Relaxed structures from a DFT study of CH3 adsorbed on Si-terminated NbSi2(10-12) precovered with 3.9 N(CH3)2 per nm²

They can include metastable forms and reference structures, such as a clean host or a free molecule. Learned potentials proposed many of the starting structures, and made any amorphous part.

A slab (C13H39N6Nb27Si60), relaxed in rev-vdW-DF2 with the first 45 atoms held:
145
Lattice="14.3393 0 0 -4.658 10.7008 0 0 0 25" pbc="T T F"
Si 10.837 1.617 6
Si 6.56 2.243 6.037
Si -0.275 5.184 6
Si 9.787 5.81 6.037
Si 2.952 8.751 6
Si -1.325 9.377 6.037
Si 13.782 0.504 6.487
Si 2.67 4.071 6.487
Si 5.897 7.638 6.487
Nb 8.364 0.541 6.881
Si 4.105 1.081 6.863
Nb 11.592 4.108 6.881
Si 7.332 4.648 6.863
Nb 0.479 7.674 6.881
Si 10.559 8.215 6.863
Nb 0.284 2.986 7.313
Nb 3.511 6.553 7.313
Nb 6.738 10.12 7.313
Nb 1.702 0.082 7.744
Nb 4.929 3.648 7.744
Nb 8.156 7.215 7.744
Si 9.119 3.031 7.763
Si -1.993 6.598 7.763
Si 1.234 10.165 7.763
Si 12.238 1.901 8.138
Si 1.126 5.468 8.138
Si 4.353 9.035 8.138
Si 6.803 2.023 8.588
Si 2.526 2.649 8.626
Si 10.03 5.59 8.588
Si 5.753 6.216 8.626
Si -1.082 9.157 8.588
Si 8.981 9.783 8.626
Si 9.748 0.911 9.076
Si -1.364 4.478 9.076
Si 1.863 8.045 9.076
Nb 4.331 0.947 9.47
Si 0.071 1.487 9.451
Nb 7.558 4.514 9.47
Si 3.298 5.054 9.451
Nb 10.785 8.081 9.47
Si 6.525 8.621 9.451
Nb 10.589 3.393 9.901
Nb -0.523 6.96 9.901
Nb 2.704 10.526 9.901
Nb 12.01 0.501 10.294
Si 5.078 3.422 10.296
Nb 0.89 4.07 10.292
Si 8.319 7.013 10.323
Nb 4.119 7.631 10.293
Si -2.792 10.571 10.307
Si 8.225 2.286 10.704
Si 11.447 5.851 10.729
Si 0.332 9.418 10.723
Si 4.935 10.192 11.128
Si 2.706 2.437 11.224
Si 12.818 3.062 11.194
Si 1.736 6.625 11.186
Si 9.165 9.579 11.246
Si 5.929 6.035 11.275
Si 5.709 1.322 11.719
Si 8.981 4.896 11.74
Si -2.157 8.457 11.778
Nb 0.303 1.399 12.008
Nb 3.551 4.936 12.008
Nb 6.761 8.544 11.972
Si 10.417 1.878 12.184
Si -0.696 5.438 12.174
Si 2.54 9.019 12.188
Nb 6.557 3.777 12.342
Nb 3.344 0.218 12.389
Nb 9.791 7.363 12.421
Si 12.262 0.378 12.903
Nb 7.946 0.841 12.872
Si 1.13 3.895 12.873
Nb 11.229 4.358 12.915
Si 4.345 7.422 12.922
Nb 0.124 7.919 12.884
Si 4.145 2.658 13.149
Si -3.704 9.864 13.153
Si 7.345 6.313 13.266
Si 8.808 3.216 13.536
Si 5.117 9.861 13.502
Si -2.237 6.745 13.572
Si 0.949 10.309 13.573
Si 1.903 6.114 13.833
Si -1.101 2.841 13.876
H 9.347 7.898 14.483
C 9.807 8.924 14.631
N 6.69 0.382 14.857
N 9.918 3.75 14.894
N -1.156 7.496 14.874
H 8.942 9.538 14.924
N 6.878 6.296 14.966
H -1.799 9.524 15.046
H 0.801 1.04 15.079
H 10.584 1.728 15.106
H 5.64 2.215 15.08
H 6.489 4.235 15.062
H 2.303 3.533 15.206
H 9.269 5.74 15.247
H 2.964 9.211 15.192
H -0.489 5.523 15.298
H 7.212 8.355 15.256
N -0.632 2.51 15.547
H 5.097 5.265 15.487
N 2.341 5.626 15.48
H 10.481 8.805 15.484
C 6.196 5.171 15.569
C 6.165 1.473 15.693
C 10.199 2.55 15.722
C -1.429 8.703 15.672
C 9.606 4.863 15.807
C -0.748 6.448 15.827
C 6.731 7.505 15.753
C 2.643 10.09 15.762
H 5.662 7.775 15.893
C 0.29 1.467 15.954
C 2.521 4.281 15.981
H -0.485 9.04 16.137
H 6.998 1.972 16.218
H 9.275 2.212 16.229
H 2.28 7.607 16.16
H 3.555 4.103 16.341
H 3.526 10.529 16.257
H 5.454 1.081 16.447
H 12.521 4.032 16.372
H 10.512 5.13 16.378
H 0.125 6.787 16.402
H -0.235 0.651 16.492
H 10.932 2.797 16.496
H 8.817 4.574 16.527
H -1.573 6.242 16.536
C 2.602 6.618 16.502
H -2.149 8.486 16.486
H 1.916 9.782 16.539
H 1.064 1.869 16.635
H 6.464 5.075 16.641
C -1.091 3.275 16.686
H 1.843 4.097 16.838
H 3.68 6.675 16.761
H 7.18 7.373 16.758
H -0.249 3.795 17.185
H 2.056 6.38 17.437
H 12.778 2.622 17.45

A slab (C13H39N6Nb27Si60), relaxed in rev-vdW-DF2 with the first 45 atoms held:
145
Lattice="14.3393 0 0 -4.658 10.7008 0 0 0 25" pbc="T T F"
Si 10.837 1.617 6
Si 6.56 2.243 6.037
Si -0.275 5.184 6
Si 9.787 5.81 6.037
Si 2.952 8.751 6
Si -1.325 9.377 6.037
Si 13.782 0.504 6.487
Si 2.67 4.071 6.487
Si 5.897 7.638 6.487
Nb 8.364 0.541 6.881
Si 4.105 1.081 6.863
Nb 11.592 4.108 6.881
Si 7.332 4.648 6.863
Nb 0.479 7.674 6.881
Si 10.559 8.215 6.863
Nb 0.284 2.986 7.313
Nb 3.511 6.553 7.313
Nb 6.738 10.12 7.313
Nb 1.702 0.082 7.744
Nb 4.929 3.648 7.744
Nb 8.156 7.215 7.744
Si 9.119 3.031 7.763
Si -1.993 6.598 7.763
Si 1.234 10.165 7.763
Si 12.238 1.901 8.138
Si 1.126 5.468 8.138
Si 4.353 9.035 8.138
Si 6.803 2.023 8.588
Si 2.526 2.649 8.626
Si 10.03 5.59 8.588
Si 5.753 6.216 8.626
Si -1.082 9.157 8.588
Si 8.981 9.783 8.626
Si 9.748 0.911 9.076
Si -1.364 4.478 9.076
Si 1.863 8.045 9.076
Nb 4.331 0.947 9.47
Si 0.071 1.487 9.451
Nb 7.558 4.514 9.47
Si 3.298 5.054 9.451
Nb 10.785 8.081 9.47
Si 6.525 8.621 9.451
Nb 10.589 3.393 9.901
Nb -0.523 6.96 9.901
Nb 2.704 10.526 9.901
Nb 12 0.496 10.295
Si 5.089 3.45 10.308
Nb 0.888 4.062 10.293
Si 8.321 7.012 10.315
Nb 4.123 7.636 10.3
Si -2.805 10.554 10.296
Si 8.225 2.289 10.704
Si 11.445 5.844 10.724
Si 0.343 9.417 10.709
Si 1.715 6.611 11.121
Si 12.84 3.049 11.186
Si 9.172 9.576 11.219
Si 4.943 10.187 11.164
Si 2.695 2.463 11.277
Si 5.945 6.044 11.325
Si -2.173 8.454 11.723
Si 5.719 1.333 11.754
Si 8.973 4.888 11.78
Nb 0.322 1.364 12.009
Nb 3.555 4.974 11.985
Nb 6.784 8.54 11.991
Si 10.386 1.866 12.158
Si -0.694 5.453 12.188
Si 2.526 9.009 12.179
Nb 3.324 0.203 12.347
Nb 6.57 3.78 12.362
Nb 9.809 7.355 12.377
Nb 7.972 0.804 12.847
Si 12.194 0.334 12.886
Si 1.104 3.851 12.918
Nb 11.243 4.32 12.901
Si 4.405 7.513 12.918
Nb 0.068 7.971 12.879
Si -3.747 9.789 13.153
Si 4.099 2.76 13.27
Si 7.443 6.315 13.315
Si 1.894 6.29 13.498
Si 0.932 10.348 13.546
Si 8.831 3.183 13.571
Si -2.284 6.733 13.581
Si 13.025 2.53 13.838
Si 5.266 9.929 13.751
N 6.713 0.254 14.872
N 10.02 3.714 14.878
N -1.192 7.511 14.858
H 3.322 0.615 15.027
N 3.576 2.698 14.952
H 5.963 4.575 15.031
H 10.546 1.666 15.108
H 6.057 2.256 15.135
N 7.208 6.266 15.057
H -2.252 9.338 15.083
H -0.251 5.643 15.2
H 9.595 5.753 15.204
H 2.718 8.949 15.181
H 8.899 10.68 15.221
H 3.756 4.773 15.259
H 8.285 8.041 15.404
C 2.972 1.525 15.546
H 1.868 1.552 15.47
N -0.887 2.07 15.495
C 5.624 9.696 15.627
C 6.396 1.406 15.732
C 10.327 2.544 15.725
C 3.331 3.886 15.745
C 6.399 5.287 15.75
C -1.716 8.603 15.694
C 9.857 4.862 15.775
C -0.571 6.527 15.765
H 6.704 9.646 15.798
C 2.402 9.825 15.762
H 2.243 4.071 15.871
C 13.605 0.731 16.023
C 7.769 7.248 15.968
H 5.161 8.77 15.998
H -1.036 4.053 16.154
H 0.314 6.973 16.249
H -0.88 9.109 16.208
H 5.223 10.543 16.201
H 7.306 1.703 16.283
H 10.815 5.045 16.294
H 5.569 5.781 16.293
H 9.464 2.316 16.381
H 11.195 2.762 16.359
H 1.527 9.542 16.38
H 3.212 10.126 16.44
H 0.237 0.607 16.543
H 5.613 1.147 16.471
C -0.707 3.075 16.522
H 6.983 4.71 16.496
H 9.086 4.659 16.542
H -2.417 8.209 16.456
H 3.252 1.431 16.615
H -1.291 6.223 16.55
H 6.98 7.698 16.591
H 8.5 6.791 16.663
H 12.808 0.507 16.762
H 0.353 3.156 16.84
H 3.775 3.78 16.756
H 13.042 2.833 17.43

A slab (C13H39N6Nb27Si60), relaxed in rev-vdW-DF2 with the first 45 atoms held:
145
Lattice="14.3393 0 0 -4.658 10.7008 0 0 0 25" pbc="T T F"
Si 10.837 1.617 6
Si 6.56 2.243 6.037
Si -0.275 5.184 6
Si 9.787 5.81 6.037
Si 2.952 8.751 6
Si -1.325 9.377 6.037
Si 13.782 0.504 6.487
Si 2.67 4.071 6.487
Si 5.897 7.638 6.487
Nb 8.364 0.541 6.881
Si 4.105 1.081 6.863
Nb 11.592 4.108 6.881
Si 7.332 4.648 6.863
Nb 0.479 7.674 6.881
Si 10.559 8.215 6.863
Nb 0.284 2.986 7.313
Nb 3.511 6.553 7.313
Nb 6.738 10.12 7.313
Nb 1.702 0.082 7.744
Nb 4.929 3.648 7.744
Nb 8.156 7.215 7.744
Si 9.119 3.031 7.763
Si -1.993 6.598 7.763
Si 1.234 10.165 7.763
Si 12.238 1.901 8.138
Si 1.126 5.468 8.138
Si 4.353 9.035 8.138
Si 6.803 2.023 8.588
Si 2.526 2.649 8.626
Si 10.03 5.59 8.588
Si 5.753 6.216 8.626
Si -1.082 9.157 8.588
Si 8.981 9.783 8.626
Si 9.748 0.911 9.076
Si -1.364 4.478 9.076
Si 1.863 8.045 9.076
Nb 4.331 0.947 9.47
Si 0.071 1.487 9.451
Nb 7.558 4.514 9.47
Si 3.298 5.054 9.451
Nb 10.785 8.081 9.47
Si 6.525 8.621 9.451
Nb 10.589 3.393 9.901
Nb -0.523 6.96 9.901
Nb 2.704 10.526 9.901
Nb 12.008 0.509 10.298
Si 5.082 3.42 10.305
Nb 0.892 4.076 10.295
Si 8.303 6.987 10.317
Nb 4.119 7.644 10.303
Si -2.799 10.573 10.309
Si 8.223 2.286 10.722
Si 11.452 5.854 10.726
Si 0.336 9.419 10.725
Si 2.699 2.439 11.212
Si 12.819 3.066 11.196
Si 5.929 6.011 11.204
Si 1.723 6.631 11.188
Si 9.15 9.579 11.243
Si 4.951 10.213 11.206
Si 5.742 1.325 11.727
Si 8.967 4.899 11.718
Si -2.163 8.466 11.774
Nb 0.3 1.402 12.005
Nb 3.539 4.945 12.008
Nb 6.752 8.515 11.991
Si 10.412 1.877 12.214
Si -0.697 5.443 12.19
Si 2.517 9.018 12.198
Nb 3.342 0.226 12.389
Nb 6.552 3.801 12.377
Nb 9.786 7.359 12.396
Si 12.246 0.34 12.909
Nb 7.988 0.81 12.89
Si 1.133 3.912 12.889
Nb 11.217 4.385 12.903
Si 4.321 7.445 12.903
Nb 0.113 7.937 12.886
Si 4.132 2.653 13.127
Si 7.347 6.232 13.129
Si -3.74 9.861 13.153
Si 8.807 3.215 13.544
Si -2.255 6.758 13.566
Si 0.942 10.352 13.579
Si 1.948 6.197 13.839
Si 5.108 9.655 13.833
Si -1.127 2.827 13.87
H 9.275 7.91 14.455
C 9.736 8.928 14.623
N 6.657 0.439 14.868
N 9.849 3.926 14.874
N -1.187 7.515 14.869
H 8.861 9.537 14.901
H 0.727 0.957 15.019
H 5.828 2.401 14.966
H 8.972 5.85 15.047
H -1.855 9.536 15.031
H 2.77 3.702 15.23
H 5.663 7.081 15.243
H 10.743 2.046 15.255
H -0.492 5.554 15.296
H 2.821 9.244 15.334
N -0.641 2.473 15.532
N 2.351 5.752 15.503
H 10.395 8.803 15.489
N 5.594 9.18 15.477
C 6.179 1.604 15.632
C 9.357 5.05 15.688
C -1.484 8.719 15.663
C 10.22 2.84 15.8
C -0.809 6.459 15.826
C 2.479 10.149 15.846
C 0.368 1.499 15.903
C 2.976 4.518 15.936
H 7.169 7.794 15.89
C 6.06 7.873 15.894
H 4.079 4.615 16.027
H -0.553 9.067 16.142
H 10.11 0.435 16.212
H 7.013 2.007 16.233
H 1.899 7.67 16.218
H 5.354 1.319 16.314
H 9.318 2.424 16.289
H 10.188 5.454 16.293
H 1.245 1.993 16.368
H -1.718 4.061 16.381
H 8.547 4.722 16.368
C 5.987 10.205 16.422
H 7.078 10.424 16.384
H 3.322 10.566 16.418
H -1.67 6.218 16.48
H 0.015 6.805 16.463
C 2.46 6.779 16.521
H -2.215 8.494 16.465
H -0.033 0.767 16.635
H 10.876 3.227 16.589
H 1.672 9.887 16.559
C -0.986 3.301 16.668
H 3.512 7.081 16.698
H 2.579 4.223 16.927
H 5.719 7.666 16.927
H -0.091 3.822 17.067
H 12.933 2.692 17.495
H 2.053 6.418 17.486
H 5.747 9.893 17.456

A slab (C13H39N6Nb27Si60), relaxed in rev-vdW-DF2 with the first 45 atoms held:
145
Lattice="14.3393 0 0 -4.658 10.7008 0 0 0 25" pbc="T T F"
Si 10.837 1.617 6
Si 6.56 2.243 6.037
Si -0.275 5.184 6
Si 9.787 5.81 6.037
Si 2.952 8.751 6
Si -1.325 9.377 6.037
Si 13.782 0.504 6.487
Si 2.67 4.071 6.487
Si 5.897 7.638 6.487
Nb 8.364 0.541 6.881
Si 4.105 1.081 6.863
Nb 11.592 4.108 6.881
Si 7.332 4.648 6.863
Nb 0.479 7.674 6.881
Si 10.559 8.215 6.863
Nb 0.284 2.986 7.313
Nb 3.511 6.553 7.313
Nb 6.738 10.12 7.313
Nb 1.702 0.082 7.744
Nb 4.929 3.648 7.744
Nb 8.156 7.215 7.744
Si 9.119 3.031 7.763
Si -1.993 6.598 7.763
Si 1.234 10.165 7.763
Si 12.238 1.901 8.138
Si 1.126 5.468 8.138
Si 4.353 9.035 8.138
Si 6.803 2.023 8.588
Si 2.526 2.649 8.626
Si 10.03 5.59 8.588
Si 5.753 6.216 8.626
Si -1.082 9.157 8.588
Si 8.981 9.783 8.626
Si 9.748 0.911 9.076
Si -1.364 4.478 9.076
Si 1.863 8.045 9.076
Nb 4.331 0.947 9.47
Si 0.071 1.487 9.451
Nb 7.558 4.514 9.47
Si 3.298 5.054 9.451
Nb 10.785 8.081 9.47
Si 6.525 8.621 9.451
Nb 10.589 3.393 9.901
Nb -0.523 6.96 9.901
Nb 2.704 10.526 9.901
Nb 12.003 0.492 10.29
Si 5.082 3.42 10.315
Nb 0.894 4.072 10.294
Si 8.31 7.006 10.3
Nb 4.122 7.64 10.301
Si -2.788 10.585 10.309
Si 8.217 2.288 10.717
Si 11.452 5.854 10.709
Si 0.337 9.414 10.725
Si 12.824 3.042 11.126
Si 2.725 2.447 11.207
Si 5.922 6.004 11.246
Si 1.718 6.638 11.203
Si 4.949 10.19 11.182
Si 9.157 9.601 11.3
Si 5.734 1.332 11.739
Si 8.92 4.891 11.761
Si -2.133 8.461 11.753
Nb 0.326 1.407 11.983
Nb 3.525 4.947 12.005
Nb 6.77 8.52 11.997
Si 10.421 1.885 12.166
Si -0.702 5.454 12.176
Si 2.508 9.018 12.189
Nb 3.355 0.233 12.378
Nb 6.561 3.785 12.395
Nb 9.789 7.34 12.359
Si 12.215 0.312 12.912
Nb 7.995 0.807 12.876
Si 1.115 3.91 12.88
Nb 11.184 4.401 12.873
Si 4.34 7.5 12.904
Nb 0.111 7.917 12.91
Si 4.117 2.657 13.163
Si 7.36 6.293 13.175
Si -3.716 9.895 13.257
Si 13.054 2.762 13.514
Si 8.861 3.151 13.561
Si -2.297 6.791 13.555
Si 0.951 10.33 13.585
Si 5.258 9.826 13.817
Si 1.894 6.111 13.864
H 6.193 4.224 14.48
C 6.491 5.309 14.614
N 9.957 3.917 14.848
H 5.529 5.799 14.815
N 6.708 0.362 14.87
N -1.184 7.388 14.891
N -4.159 9.875 14.953
H 10.714 1.971 15.145
H 5.745 2.243 15.073
H 2.423 3.504 15.14
H 9.144 5.857 15.095
H 9.757 7.83 15.072
H -0.637 5.342 15.194
H 2.888 9.153 15.219
H -1.713 9.428 15.173
H 1.274 1.093 15.3
H 7.1 5.296 15.525
N 2.276 5.581 15.516
H 4.815 7.547 15.539
H 8.363 8.864 15.461
N 5.802 9.396 15.47
C 9.46 8.775 15.564
C 6.239 1.487 15.694
C 10.498 2.869 15.732
C 9.587 5.057 15.696
C 0.62 0.354 15.787
H 11.712 0.361 15.771
C -0.869 6.244 15.776
C -1.436 8.55 15.761
C 2.597 10.048 15.784
H -0.358 0.846 15.973
C 2.487 4.222 15.97
H 7.101 1.953 16.204
H 11.431 3.221 16.207
H 10.494 5.458 16.179
C 5.351 8.238 16.204
H 2.16 7.53 16.299
H -0.51 8.777 16.319
C 6.43 10.361 16.347
H 3.485 10.451 16.297
H 3.486 4.103 16.44
H -1.731 6.028 16.437
H -0.011 6.498 16.408
H 5.517 1.137 16.458
H 9.764 2.612 16.521
H 8.882 4.747 16.493
H -2.237 8.331 16.493
H 1.844 9.768 16.547
C 2.394 6.509 16.622
H 9.714 8.689 16.639
H 1.726 3.939 16.727
H 6.206 7.697 16.661
H 1.056 0.088 16.771
H 10.356 0.249 16.943
H 3.415 6.497 17.049
H 4.658 8.51 17.028
H 7.09 9.844 17.067
H 1.707 6.239 17.45

A slab (C13H39N6Nb27Si60), relaxed in rev-vdW-DF2 with the first 45 atoms held:
145
Lattice="14.3393 0 0 -4.658 10.7008 0 0 0 25" pbc="T T F"
Si 10.837 1.617 6
Si 6.56 2.243 6.037
Si -0.275 5.184 6
Si 9.787 5.81 6.037
Si 2.952 8.751 6
Si -1.325 9.377 6.037
Si 13.782 0.504 6.487
Si 2.67 4.071 6.487
Si 5.897 7.638 6.487
Nb 8.364 0.541 6.881
Si 4.105 1.081 6.863
Nb 11.592 4.108 6.881
Si 7.332 4.648 6.863
Nb 0.479 7.674 6.881
Si 10.559 8.215 6.863
Nb 0.284 2.986 7.313
Nb 3.511 6.553 7.313
Nb 6.738 10.12 7.313
Nb 1.702 0.082 7.744
Nb 4.929 3.648 7.744
Nb 8.156 7.215 7.744
Si 9.119 3.031 7.763
Si -1.993 6.598 7.763
Si 1.234 10.165 7.763
Si 12.238 1.901 8.138
Si 1.126 5.468 8.138
Si 4.353 9.035 8.138
Si 6.803 2.023 8.588
Si 2.526 2.649 8.626
Si 10.03 5.59 8.588
Si 5.753 6.216 8.626
Si -1.082 9.157 8.588
Si 8.981 9.783 8.626
Si 9.748 0.911 9.076
Si -1.364 4.478 9.076
Si 1.863 8.045 9.076
Nb 4.331 0.947 9.47
Si 0.071 1.487 9.451
Nb 7.558 4.514 9.47
Si 3.298 5.054 9.451
Nb 10.785 8.081 9.47
Si 6.525 8.621 9.451
Nb 10.589 3.393 9.901
Nb -0.523 6.96 9.901
Nb 2.704 10.526 9.901
Nb 12.001 0.49 10.287
Si 5.081 3.42 10.303
Nb 0.894 4.07 10.291
Si 8.313 7.014 10.311
Nb 4.124 7.64 10.31
Si -2.789 10.577 10.304
Si 8.222 2.287 10.709
Si 11.45 5.85 10.708
Si 0.338 9.413 10.714
Si 12.821 3.031 11.119
Si 2.72 2.44 11.203
Si 1.733 6.63 11.186
Si 4.949 10.191 11.168
Si 5.917 6.017 11.308
Si 9.161 9.603 11.299
Si 5.708 1.323 11.738
Si 8.927 4.89 11.778
Si -2.139 8.45 11.755
Nb 0.321 1.394 11.985
Nb 3.543 4.928 12.009
Nb 6.777 8.541 12.002
Si 10.416 1.872 12.175
Si -0.718 5.458 12.162
Si 2.518 9.007 12.183
Nb 3.342 0.216 12.365
Nb 6.558 3.75 12.36
Nb 9.803 7.346 12.364
Si 12.241 0.341 12.902
Nb 7.97 0.813 12.855
Si 1.129 3.956 12.876
Nb 11.192 4.394 12.882
Si 4.372 7.516 12.936
Nb 0.115 7.909 12.884
Si 4.094 2.638 13.167
Si 7.378 6.324 13.251
Si -3.715 9.87 13.291
Si -1.204 2.846 13.507
Si 0.938 10.312 13.544
Si 8.866 3.146 13.574
Si -2.288 6.784 13.597
Si 2 6.186 13.813
Si 5.324 10.011 13.778
H 6.519 3.914 14.652
N 6.65 0.297 14.874
N 10.017 3.851 14.856
N 6.892 5.98 14.902
N -1.098 7.369 14.885
N -3.984 10.03 15.02
H 1.509 1.26 15.094
H 10.818 1.896 15.098
H 5.609 2.127 15.117
H -0.503 5.332 15.135
H 9.294 5.817 15.18
H 2.875 9.104 15.173
H -1.694 9.38 15.232
H 1.936 3.627 15.286
H 5.128 4.849 15.303
C 6.232 4.766 15.311
H 9.544 8.12 15.306
N 2.532 5.641 15.433
H 7.31 7.91 15.566
C 0.936 0.569 15.729
C 6.139 1.383 15.721
C 10.569 2.774 15.705
C 9.69 4.974 15.749
C -0.671 6.236 15.735
C 5.698 9.95 15.674
H 3.647 7.374 15.823
C -1.321 8.514 15.783
C 2.475 9.932 15.767
C 9.693 9.06 15.858
H 6.779 9.929 15.865
H -0.009 1.074 16.027
C 2.208 4.373 16.05
C 6.957 6.956 15.965
H 9.947 0.159 16.133
H 6.979 1.871 16.247
H 11.488 3.133 16.198
H 5.235 9.086 16.167
H 8.707 9.431 16.197
H 6.565 4.45 16.321
H 10.612 5.295 16.265
H 0.263 6.503 16.253
H -0.362 8.78 16.259
C 3.1 6.589 16.368
H 5.965 7.119 16.421
H 1.653 9.552 16.404
H 3.261 10.326 16.427
H 5.428 0.988 16.474
H 9.835 2.483 16.481
H 8.952 4.667 16.516
H -1.446 6.017 16.495
H 3.082 3.981 16.608
H -2.036 8.248 16.584
H 1.518 0.373 16.652
H 1.362 4.446 16.767
H 7.644 6.63 16.775
H 10.283 8.844 16.771
H 3.819 6.078 17.036
H 2.344 7.082 17.017

A slab (C12H36N6Nb27Si60), relaxed in rev-vdW-DF2 with the first 45 atoms held:
141
Lattice="14.3393 0 0 -4.658 10.7008 0 0 0 25" pbc="T T F"
Si 10.837 1.617 6
Si 6.56 2.243 6.037
Si -0.275 5.184 6
Si 9.787 5.81 6.037
Si 2.952 8.751 6
Si -1.325 9.377 6.037
Si 13.782 0.504 6.487
Si 2.67 4.071 6.487
Si 5.897 7.638 6.487
Nb 8.364 0.541 6.881
Si 4.105 1.081 6.863
Nb 11.592 4.108 6.881
Si 7.332 4.648 6.863
Nb 0.479 7.674 6.881
Si 10.559 8.215 6.863
Nb 0.284 2.986 7.313
Nb 3.511 6.553 7.313
Nb 6.738 10.12 7.313
Nb 1.702 0.082 7.744
Nb 4.929 3.648 7.744
Nb 8.156 7.215 7.744
Si 9.119 3.031 7.763
Si -1.993 6.598 7.763
Si 1.234 10.165 7.763
Si 12.238 1.901 8.138
Si 1.126 5.468 8.138
Si 4.353 9.035 8.138
Si 6.803 2.023 8.588
Si 2.526 2.649 8.626
Si 10.03 5.59 8.588
Si 5.753 6.216 8.626
Si -1.082 9.157 8.588
Si 8.981 9.783 8.626
Si 9.748 0.911 9.076
Si -1.364 4.478 9.076
Si 1.863 8.045 9.076
Nb 4.331 0.947 9.47
Si 0.071 1.487 9.451
Nb 7.558 4.514 9.47
Si 3.298 5.054 9.451
Nb 10.785 8.081 9.47
Si 6.525 8.621 9.451
Nb 10.589 3.393 9.901
Nb -0.523 6.96 9.901
Nb 2.704 10.526 9.901
Nb 12.006 0.503 10.303
Si 5.076 3.422 10.3
Nb 0.89 4.07 10.296
Si 8.317 7.014 10.307
Nb 4.119 7.632 10.297
Si -2.798 10.556 10.309
Si 8.229 2.287 10.708
Si 11.451 5.848 10.723
Si 0.332 9.418 10.728
Si 4.937 10.179 11.128
Si 2.703 2.437 11.225
Si 12.821 3.056 11.198
Si 1.73 6.633 11.197
Si 9.172 9.582 11.209
Si 5.925 6.042 11.305
Si 5.707 1.318 11.718
Si 8.975 4.891 11.746
Si -2.147 8.462 11.735
Nb 0.311 1.384 12.021
Nb 3.543 4.943 12.014
Nb 6.782 8.545 11.976
Si 10.421 1.884 12.19
Si -0.715 5.457 12.203
Si 2.53 9.023 12.2
Nb 6.554 3.778 12.349
Nb 3.329 0.222 12.39
Nb 9.805 7.36 12.37
Si 12.279 0.386 12.926
Nb 7.946 0.844 12.874
Si 1.128 3.908 12.872
Nb 11.227 4.366 12.913
Si 4.354 7.441 12.929
Nb 0.107 7.937 12.896
Si 4.149 2.664 13.145
Si -3.772 9.777 13.153
Si 7.403 6.322 13.264
Si 5.19 9.925 13.509
Si 8.805 3.22 13.551
Si -2.303 6.796 13.584
Si 0.935 10.317 13.595
Si 1.882 6.136 13.838
Si -1.076 2.896 13.873
N 6.7 0.4 14.856
N 9.935 3.76 14.893
N -1.234 7.548 14.876
H 0.98 1.216 15.018
N 7.006 6.385 14.97
H -1.996 9.536 14.977
H 10.587 1.732 15.097
H 5.688 2.256 15.067
H 6.192 4.451 15.089
H 2.371 3.576 15.224
H 7.857 8.292 15.238
H 2.97 9.225 15.205
H -0.493 5.613 15.346
H 9.365 5.774 15.253
N -0.561 2.564 15.527
N 2.293 5.667 15.493
C 6.165 5.411 15.629
C -1.673 8.727 15.643
C 6.193 1.506 15.686
C 10.23 2.563 15.719
H 5.108 5.742 15.657
C 9.637 4.874 15.81
C 7.183 7.592 15.755
C 2.654 10.112 15.766
C 0.365 1.503 15.883
C -0.827 6.524 15.855
H 6.216 8.115 15.927
C 2.59 4.337 15.984
H -0.165 0.593 16.235
H 7.035 1.991 16.209
H 2.068 7.635 16.173
H -0.824 9.099 16.245
H 9.321 2.239 16.26
H 3.652 4.223 16.282
H -2.508 8.468 16.323
H 3.541 10.554 16.252
H 5.473 1.131 16.439
H -1.761 4.048 16.399
H 10.534 5.089 16.415
H 10.993 2.807 16.464
H 8.81 4.611 16.498
H -1.674 6.28 16.524
C 2.493 6.682 16.508
H -0.004 6.91 16.473
H 1.93 9.815 16.55
H 1.042 1.837 16.691
C -1.03 3.285 16.691
H 6.501 5.235 16.671
H 3.567 6.845 16.736
H 7.615 7.347 16.745
H 1.974 4.117 16.879
H -0.191 3.796 17.204
H 12.84 2.608 17.433
H 1.998 6.393 17.457
